Simulation summary

With r2SCAN+D3(BJ)-ATM, we obtain for a substitutional arsenic impurity at the nitrogen site (As_N) (site 6 of 7) in In4Ga3N7 (Cm) (1/21 substitution) an energy of substitution of 1.9 eV.
With DFT (r2SCAN), we obtain for a substitutional silver impurity at the tin site (Ag_Sn) in SnGeBi2Se5 (Cm) (1/4 substitution) an a-axis length of 13.20 Å, a unit cell dimension b of 5.834 Å, a unit-cell parameter c of 9.409 Å, a ⟨d⟩ from the doped site to its 6 NNs of 2.878 Å and a lattice volume change on a per-atom basis of -2.227 %.
Calculations on the ZnInAsSe (11-20) surface (R3m) (8.3 Å slab) with r2SCAN+SOC yield a CBM depth below vacuum of 3.9 eV.
With SOGGA, we obtain for Zn substituting for Mg in MgZr2In (P4/mmm) (1 in 8) an average DOS within approximately ±0.4 eV of the Fermi level of 0.842 states/eV per atom.
With DFT (r2SCAN), we obtain for a substitutional silicon impurity at the germanium site (Si_Ge) (next to 3 Ge, 2 Ni, 2 Pd and 2 Zr) in Zr2PdNiGe4 (Pm) (1/16 substitution) an average DOS within approximately ±0.4 eV of the Fermi level of 0.365 states/eV per atom.
With PET-OMat-S+D3(BJ) (machine-learned potential), we obtain for CaMgGe (P4/nmm) a volume per atom of 23 Å³/atom.
With hybrid DFT (HSE06), we obtain for a substitutional arsenic impurity at the oxygen site (As_O) (site 2 of 3) in MgO (Ibam) (1/24 substitution) a calculated energy gap between occupied and unoccupied states of 1.545 eV, a total spin moment per cell of 1 μ_B and a largest local spin magnetic moment μ_spin of 0.387 μ_B.
With hybrid DFT (HSE06), we obtain for a neutral Cl vacancy in RbCl2F (P4/mmm) (32-atom cell, from the pure elements) an E_form of 1.0 eV.
Calculations on a substitutional antimony impurity at the tellurium site (Sb_Te) in cubic antiperovskite Na3TeH (1/8 substitution) with r2SCAN+rVV10 yield a total spin moment per cell of 1 μ_B and a largest local spin magnetic moment μ_spin of 0.514 μ_B.
With Stillinger-Weber (force field), we obtain for Hg2Zn3S4Se (I-4m2) a volume per atom of 23 Å³/atom.
Calculations on Cd substituting for Ga (site 3 of 4) in In2Ga2P3As (P1) (1 in 8) with r2SCAN+rVV10 yield a calculated largest eigenvalue gap in the neighborhood of the Fermi level of 0.901 eV and a calculated energy gap between occupied and unoccupied states of 0.000 eV.
Calculations on the PbCdOCl2 (010) surface (P21/c) (18.1 Å slab) with hybrid DFT (HSE06) yield an ionization energy of 7.8 eV.
Calculations on the Ga2BN3 (100) surface (Imm2) (4.4 Å slab) with hybrid DFT (HSE06) yield an ionization energy of 6.0 eV.
With HISS, we obtain for YScO3 (Pnma) a calculated bandgap energy of 7.3 eV. When YScO3 (amorphous) is measured, the band gap is 6.0 eV (film).
With HISS, we obtain for the CaNiGe (100) surface (P4/nmm) (12.4 Å slab) a calculated bandgap energy of 0.0 eV.
With WC, we obtain for Ta8CdRh23 (P4/mmm) an average DOS within approximately ±0.4 eV of the Fermi level of 0.622 states/eV per atom.
With AM05, we obtain for a thin film exposing the (101) face of Cu2Al5 (thickness ≈ 8 Å, Co substituted for the outermost Cu) a calculated bandgap energy of 0.0 eV.
With MACE-MPA-0 (machine-learned potential), we obtain for a substitutional hydrogen impurity at the oxygen site (H_O) in cubic SrTiO3 (Pm-3m) (1/24 substitution) an energy of substitution of 3.9 eV.
Calculations on the SnSiGe2 (110) surface (Imm2) (H-passivated thin film, t = 11.8 Å) with DFT (LDA) (remark: doubtful: it includes the strain energy of another functional's geometry) yield a surface energy referenced to the bulk and molecular H2 of 0.263 J/m².
Calculations on neutral antisite aluminum on the boron sublattice (Al_B) in AlB4N5 (I-4) (supercell size: 30 atoms, reference: pure elements) with hybrid DFT (HSE06) yield an E_form of 1.3 eV.
Calculations on AgInS2O8 (C2/m) with DFT-PBEsol yield a me* of 0.49 m_0.
With HISS, we obtain for the Cu2Ge3O8 (100) surface (C2/m) (9.6 Å slab) (remark: not the ground state) a calculated bandgap energy of 4.0 eV.
With PET-OMat-S (machine-learned potential), we obtain for a neutral missing niobium atom (V_Nb) in Ti2NbZn (P4/mmm) (supercell size: 32 atoms, reference: pure elements) an E_form of 1.8 eV.
With DFT-PBEsol, we obtain for a neutral missing platinum atom (V_Pt) (next to 7 Ni and 5 Pt) in Pt7Ni5 (P2/m) (24-site supercell, μ_Pt at the Pt-rich limit) (remark: doubtful: it relaxed to a cell whose proportions differ from the given one's by over 8%) an E_form of 1.6 eV.